Calculated properties

Within HSE06 on r2SCAN geometries, an O atom (bonded to 2 Ga and 1 Zn; 3.47 Å from the defect) at an O vacancy (charge 0; the missing O was bonded to 2 In, 1 Ga and 1 Zn; nearest metals Ga at 1.6 Å, In at 1.9 Å, Zn at 2.0 Å, In at 2.3 Å and In at 3.6 Å) in amorphous InGaZnO4 (cooled at 270 K/ps) (remark: such values missed their lab check; a learned potential made the glass) is found to have a ¹⁷O quadrupole coupling C_Q (eQV_zz/h) of 5.45 MHz.